Calculated properties

formula & space group & case & functional & remark & result & experiment \\
\hline
strontium cobalt tungstate & #87 & (100) surface, 11.0 Å film & HISS & not the ground state & largest spin moment on one atom 2.647 μB & - \\
Ag$_5$SnSe$_6$ & #12 & neutral selenium on the silver site (site 2 of 3), 36-atom cell & DFT (r2SCAN) & - & mean outward shift of the defect site's first shell of neighbours -0.025 Å; largest shift of a host atom 0.181 Å & - \\
YRuGa & P-6m2 & neutral Y vacancy, 36-atom cell, from the pure elements & hybrid DFT (HSE06) & doubtful: it includes the strain energy of another functional's geometry & formation energy 4.0 eV & - \\
Ta$_3$TiVC$_5$ & #160 & neutral vacant carbon site (site 4 of 5), 40-atom cell, from the pure elements & hybrid DFT (HSE06) & doubtful: it includes the strain energy of another functional's geometry & formation energy 1.0 eV & - \\
Sr$_2$CuO$_2$ClBr & #107 & (100) surface, 7.9 Å film & DFT (PBEsol) & - & surface energy 0.8 J/m2 & - \\
CdZn$_3$S$_2$Se$_2$ & #115 & neutral interstitial cadmium, 32-atom cell & DD-r2SCANH & doubtful & computed widest gap near the Fermi level 1.423 eV & - \\
TiCu3Zn4 & P4/mmm & neutral Zn vacancy, 32-atom cell & DFT (r2SCAN) & - & mean outward shift of the defect site's first shell of neighbours -0.037 Å; largest shift of a host atom 0.223 Å & - \\
TiV$_6$Mn$_2$ & #12 & (100) surface, 4.4 Å film & MACE-MPA-0 (machine-learned potential) & - & surface energy 2.8 J/m2 & - \\
La2Pd2Au3 & C2/m & (001) surface, 6.7 Å film & HSEsol & - & work function 4.6 eV & - \\
IrPtGe2 & P21/m & (010) surface, 7.4 Å film & DFT (r2SCAN) & - & work function 4.8 eV & - \\
Ga$_3$AlNP$_3$ & #156 & zinc on the gallium site (next to 1 N), 1 in 12 & r2SCAN0 & doubtful & computed widest gap near the Fermi level 0.213 eV; computed gap between filled and empty levels 0.000 eV; net spin moment of the cell 0.001 μB; largest spin moment on one atom 0.001 μB & - \\
ScInN$_2$ & #47 & neutral vacant indium site (site 1 of 2), 24-atom cell & r2SCAN+rVV10 & doubtful: the moment doesn't fit the electron count, so bands are partly filled on this k-mesh & net spin moment of the cell 2.778 μB; largest spin moment on one atom 0.506 μB & - \\
CV$_2$ & #164 & bismuth on the vanadium site, 5.56% Bi & DFT (r2SCAN) & - & density of states within about 0.4 eV of the Fermi level 0.514 states/eV per atom & - \\
gallium sesquitelluride & #9 & - & M06-HF & - & computed band gap 6.2 eV & Ga2Te3 (F-43m): band gap 1.1 eV (298 K) \\
InAl2As3 & Cmc21 & (110) surface, 12.3 Å film & DFT (r2SCAN) & - & surface energy 0.7 J/m2 & - \\
LiSr$_2$SiO$_4$F & #11 & zinc on the lithium site, 1 in 4 & hybrid DFT (HSE06) & - & computed widest gap near the Fermi level 3.507 eV; computed gap between filled and empty levels 1.767 eV; net spin moment of the cell 1 μB; largest spin moment on one atom 0.144 μB & - \\
MgSbSe$_2$Br & #12 & - & hybrid DFT (HSE06) & - & electron effective mass 0.33 m_e & - \\
Ca$_2$IrPt$_3$Si$_4$ & #21 & - & r2SCAN+rVV10+SOC & - & density of states within about 0.4 eV of the Fermi level 0.338 states/eV per atom & - \\
Hg4SSe3 & Pmn21 & P substituting for Se (site 2 of 2), 1 in 12 & DFT (r2SCAN) & - & lattice constant a 8.571 Å; lattice constant b 7.471 Å; lattice constant c 7.082 Å; mean distance from the doped site to its 4 nearest neighbours 2.461 Å; change in volume per atom -1.158 % & - \\
Gd$_3$YCu$_2$O$_8$ & #38 & - & DFT (PBEsol) & - & density of states within about 0.4 eV of the Fermi level 0.152 states/eV per atom; spin polarisation near the Fermi level 24.11 %; largest spin moment on one atom 6.843 μB & - \\
gadolinium digermanate & #12 & neutral vacant oxygen site (site 3 of 3), 33-atom cell & DFT (r2SCAN) & - & net spin moment of the cell 42 μB; largest spin moment on one atom 6.752 μB & - \\
Sn4GeSSe9 & Cm & - & r2SCAN+D3(BJ) & - & mean spacing of the layers 6.189 Å & - \\
TiAu4 & I4/m & (100) surface, 12.9 Å film & MS-B86bl & - & work function 4.9 eV & - \\
FeCuBi$_2$O$_6$ & #146 & neutral vacant bismuth site (site 2 of 2), 40-atom cell & TASK & not the ground state; doubtful & net spin moment of the cell 11 μB; largest spin moment on one atom 3.420 μB & - \\